Task: estimate the PBE result for a neutral Cu vacancy (6-fold site) in SrCu5 (P6/mmm) (under +3% of biaxial strain in the (0001) plane, 36-atom cell).
Answer: density of states within about 0.4 eV of the Fermi level 0.403 states/eV per atom

Task: estimate the r2SCAN+rVV10 result for H_i[0] in Ruddlesden–Popper Sr3Ir2O7 (Ccce) (48-atom cell).
Answer: density of states within about 0.4 eV of the Fermi level 0.441 states/eV per atom

Q: What does PBEsol give for V_Te[0] (next to 4 In and 2 Li) in lithium indium telluride (LiInTe2) (P4/mmm) (32-atom cell) (remark: doubtful)?
A: The density of states within about 0.4 eV of the Fermi level is 0.397 states/eV per atom.

Task: estimate the PBEsol result for Va_V[0] (site 2 of 3) in tantalum vanadium nitride (TaVN2) (P3) (36-atom cell).
Answer: density of states within about 0.4 eV of the Fermi level 0.284 states/eV per atom

Task: estimate the PW91 result for Ti3Rh5 (Pbam) (remark: doubtful: the average over energy may be far from the value at the Fermi level itself, and can even change the other way).
Answer: density of states within about 0.4 eV of the Fermi level 0.537 states/eV per atom

Q: What does r²SCAN give for Al_Ge in cadmium germanium nitride (CdGeN2) (P3m1) (under +1% of biaxial strain in the (0001) plane (on the ordered crystal's own axes), 25% Al)?
A: The density of states within about 0.4 eV of the Fermi level is 0.225 states/eV per atom.

Task: estimate the r²SCAN result for V_Nb[0] (site 2 of 2) in hafnium tantalum niobium carbide (HfTa2Nb2C5) (Cm) (30-atom cell).
Answer: density of states within about 0.4 eV of the Fermi level 0.251 states/eV per atom

Task: estimate the LDA (VWN) result for N_O (site 3 of 6) in cadmium tin oxide (CdSn5O6) (Pm) (16.7% N).
Answer: density of states within about 0.4 eV of the Fermi level 0.177 states/eV per atom

Q: What does PBEsol give for O_N (site 2 of 3) in hafnium zirconium nitride (Hf3Zr2N5) (C2/m) (1 in 15)?
A: The density of states within about 0.4 eV of the Fermi level is 0.312 states/eV per atom.

Task: estimate the LDA result for Sb_Nb in lithium niobium osmium oxide (Li2NbOsO6) (R-3) (1 in 4).
Answer: density of states within about 0.4 eV of the Fermi level 0.518 states/eV per atom

Q: What does PBEsol give for W2MoGeSi5 (P1)?
A: The density of states within about 0.4 eV of the Fermi level is 0.144 states/eV per atom.

Task: estimate the rev-vdW-DF2 result for Sb_Te in TiSeTe (P-6m2) (1 in 8).
Answer: density of states within about 0.4 eV of the Fermi level 0.735 states/eV per atom